Calculations on VSe (space group Cmcm) (uniaxial strain ε = +3% along [010]) with PBEsol yield an a of 3.787 Å, a lattice parameter b of 6.148 Å, a length of lattice vector c of 5.844 Å, a mass per unit volume of 6.341 g/cc, an average nearest-neighbor distance of 2.570 Å and a smallest first-neighbour distance of vanadium of 2.570 Å.